First-principles data

Compound	Symmetry	Functional	Volume-normalised absorption cross-section of a small spherical particle in water over 400–700 nm [μm²/μm³]	Volume-normalised absorption cross-section of a small spherical particle in water over 700–1350 nm [μm²/μm³]
PdCuZn6	C2/m, No. 12	r2SCAN	15	3.0
Y3Pt5	Cmcm, No. 63	r2SCAN	15	4.6